AgCuSn2 [Pnnm] by WC => density of states within about 0.2 eV of the Fermi level 0.336 states/eV per atom
TaPbS2 [P6_3/mmc] by PBEsol (remark: doubtful) => density of states within about 0.2 eV of the Fermi level 0.371 states/eV per atom
NiFe [Pm-3m] by rSCAN => density of states within about 0.2 eV of the Fermi level 1.302 states/eV per atom, mean Fermi velocity 2.924 10⁵ m/s, spin polarisation near the Fermi level -77.18 %, largest spin moment on one atom 3.116 μB [measured: Fe0.5Ni0.5 (alloy, Fm-3m): ordered moment 2.54 μB (single crystal, for Fe, 300 K, disordered, neutron scattering)]
RhCoAu2 [C2/m] by PBE => density of states within about 0.2 eV of the Fermi level 1.239 states/eV per atom, mean Fermi velocity 2.803 10⁵ m/s, spin polarisation near the Fermi level -62.04 %, largest spin moment on one atom 1.888 μB
HfCoNiSi2 [I-4m2], +0.75% shear deformation between [100] and [001] by PBEsol => density of states within about 0.2 eV of the Fermi level 0.692 states/eV per atom, spin polarisation near the Fermi level 5.21 %, largest spin moment on one atom 0.288 μB, energy relative to the unstrained cell 0.254 meV/atom, shear stress 0.815 GPa
GaAlNAs [R3m] by vdW-DF-cx => density of states within about 0.2 eV of the Fermi level 0.225 states/eV per atom
ZnCNi3 [Pm-3m] by SCAN => density of states within about 0.2 eV of the Fermi level 0.772 states/eV per atom
GeBiGaTe4 [R3m], (0001) plane strained biaxially by +2% by rev-vdW-DF2 (remark: doubtful) => density of states within about 0.2 eV of the Fermi level 0.267 states/eV per atom
Ti3V2N5 [R-3m], +3% strain along the [0001] axis, no transverse cell relaxation by r2SCAN (remark: doubtful) => density of states within about 0.2 eV of the Fermi level 0.510 states/eV per atom, energy relative to the unstrained cell 12.92 meV/atom
Ta3W3N4 [P4mm] by r2SCAN+rVV10 => density of states within about 0.2 eV of the Fermi level 0.271 states/eV per atom
ordered W0.5Mo0.5 [Cmmm] by AM05 => density of states within about 0.2 eV of the Fermi level 0.533 states/eV per atom, mean Fermi velocity 7.868 10⁵ m/s
SnHgSeTe [Pmm2] by PBEsol => density of states within about 0.2 eV of the Fermi level 0.223 states/eV per atom, mean Fermi velocity 6.877 10⁵ m/s, shear modulus (Hill average) 16.53 GPa, Young's modulus (Hill average) 43.47 GPa, Poisson's ratio (Hill average) 0.314, longitudinal speed of sound in a polycrystal 2.771 km/s
ZrMoN2 [P-6m2], (10-10) plane strained biaxially by -1% by r2SCAN+rVV10 => density of states within about 0.2 eV of the Fermi level 0.394 states/eV per atom
L12 NbCo3, pressure: 7.5 GPa by LDA => density of states within about 0.2 eV of the Fermi level 0.967 states/eV per atom, mean Fermi velocity 2.779 10⁵ m/s, shear modulus (Hill average) 160.3 GPa, Young's modulus (Hill average) 411.3 GPa, elastic constant C11 468.9 GPa, elastic constant C12 238.4 GPa
Ti3NiSi4 [Pm], uniaxial strain ε = -1.5% along [001] by r2SCAN => density of states within about 0.2 eV of the Fermi level 0.467 states/eV per atom
Mn3FeAs4 [Pm] by PBE => density of states within about 0.2 eV of the Fermi level 0.636 states/eV per atom, spin polarisation near the Fermi level -47.03 %, largest spin moment on one atom 2.056 μB
WMoSi4 [P4/mmm] by PBEsol => density of states within about 0.2 eV of the Fermi level 0.087 states/eV per atom, Drude plasma energy (mean over directions) 2.561 eV, Drude plasma energy (in the basal plane) 2.386 eV, Drude plasma energy (along c) 2.879 eV, resistivity times mean free path, ρλ (mean over directions) 49.49 10⁻¹⁶ Ω m², resistivity times mean free path, ρλ (in the basal plane) 55.10 10⁻¹⁶ Ω m²
TiTaO4 [P-4m2] by r2SCAN => density of states within about 0.2 eV of the Fermi level 0.379 states/eV per atom, spin polarisation near the Fermi level 79.48 %, largest spin moment on one atom 0.782 μB
Ti9Nb [P-6m2], uniaxial strain ε = +3% along [0001] by PBEsol => density of states within about 0.2 eV of the Fermi level 1.254 states/eV per atom, energy relative to the unstrained cell 6.454 meV/atom, uniaxial stress, positive in tension 4.604 GPa
CsCl-type RuSi, uniaxial strain ε = -3% along [001] by PBEsol (remark: doubtful) => density of states within about 0.2 eV of the Fermi level 0.119 states/eV per atom
rock-salt TiN [Fm-3m] by PBE => density of states within about 0.2 eV of the Fermi level 0.426 states/eV per atom, mean Fermi velocity 7.017 10⁵ m/s
TaWS2Se2 [P-6m2] by PBE => density of states within about 0.2 eV of the Fermi level 0.448 states/eV per atom
C15 HfZn2 [Fd-3m] by PBE => density of states within about 0.2 eV of the Fermi level 1.110 states/eV per atom
Au2SbCl [R3m] by PBEsol+D4 => density of states within about 0.2 eV of the Fermi level 0.265 states/eV per atom, mean Fermi velocity 6.860 10⁵ m/s